Computed values

r2SCAN+U predicts that Fe2OF3 (Amm2, #38) has an average partial charge on iron by Bader partitioning of 1.80 e, an average partial charge on oxygen by Bader partitioning of -1.22 e and an average partial charge on fluorine by Bader partitioning of -0.79 e.
r2SCAN+rVV10 gives Fr2AuI7 (I4/mmm, #139) a ΔH_f of -0.8 eV/atom.
r²SCAN gives NaCuPS4 (I4/mcm) a calculated E_g^dir of 0.54 eV.
r²SCAN gives YZrCu (Cmcm) an elastic modulus c11 of 124 GPa, an elastic modulus c12 of 48.2 GPa, an elastic modulus c13 of 57.9 GPa, an elastic modulus c22 of 143 GPa, an elastic modulus c23 of 48.4 GPa and an elastic modulus c33 of 139 GPa.
r²SCAN predicts that CaS3O10 (P21/c) has a hole effective mass m_h* at 10° from the (100) normal of 5.9 m_e and a m*_h,b of 10 m_e.
r²SCAN gives Ba2Pd6AuP (C2/m) a P 3p electron count per atom (filled states) of 3.6 and an occupied P 3p band centre relative to E_F of -4.57 eV.
r²SCAN predicts that LaAu2O4 (C2/c, #15) has an electron DOS effective mass of 9.1 m_e, an effective density of states in the conduction band at 300 K of 6.9e+20 cm⁻³, an energy separation to the next conduction band of the same spin of 0.14 eV, an effective mass of holes of 8.7 m_e, a hole density-of-states effective mass of 11 m_e and a hole effective density of states (Nv) at 300 K of 9.3e+20 cm⁻³.
r²SCAN predicts that Sc4AuC2Bi (P-6m2, #187) has an unscreened intraband plasma energy of 3.86 eV, a lowest bare plasma energy over all polarisations of 1.05 eV, a lowest plasmon excitation energy of 12.93 eV, a fraction of incident sunlight absorbed by an opaque specimen of 49 %, a luminous transmittance T_lum for a 10 nm thin film of 28 % and a width of the hyperbolic region of 0.02 eV.